At the RPBE//r2SCAN+rVV10 level, the reaction SnH4(g) → SnH3* + H* (dissociative adsorption) at the two atoms of one dimer (bare Si and bare Si) on adsorbate-free Si(001)-(2×1) (2.36 nm² surface cell) (remark: not checked against measurements) shows a ΔE_ads before reaction (negative if bound) of -0.21 eV and an overall reaction energy, from the separated reactants to the product of -1.92 eV.
At the HSE06-D3(BJ)//r2SCAN+rVV10 level, the reaction O-HfBr3* + H2O → O-HfBr2(OH)* + HBr (co-reactant's ligand exchange; following O-H* + HfBr4 → O-HfBr3* + HBr; the grafted Hf is bonded to one O and one OH of the surface) on silanol-terminated SiO2(101) in the α-cristobalite structure, α_OH = 4.9 OH/nm² (single silanols only) (1.63 nm² surface cell) (remark: not checked against measurements) shows a ΔE_ads before reaction (negative if bound) of -0.94 eV, a net reaction energy including product desorption, from separated reactants to separated products of 0.33 eV, a ΔE_rxn from the separated reactants to the adsorbed products, prior to desorption of 0.12 eV and a product desorption energy of 0.21 eV.